FeCrF6 (P312), temperature: 300
functional: Boltzmann equation in PET-OMat, on a structure that the potential relaxed and DFT didn't
mean lattice thermal conductivity at 300 K by the Boltzmann equation in a learned potential: 11.65 W/(m K)
lattice thermal conductivity in its best direction at 300 K by the Boltzmann equation in a learned potential: 16.02 W/(m K)
lattice thermal conductivity in its worst direction at 300 K by the Boltzmann equation in a learned potential: 9.46 W/(m K)
ratio of the best direction's lattice thermal conductivity to the worst's at 300 K by the Boltzmann equation in a learned potential: 1.69
mean lattice thermal conductivity with one isotope of each element at 300 K by the Boltzmann equation in a learned potential: 11.67 W/(m K)
mean width of the phonons, as a share of their frequency, at 300 K by the Boltzmann equation in a learned potential: 1.53 %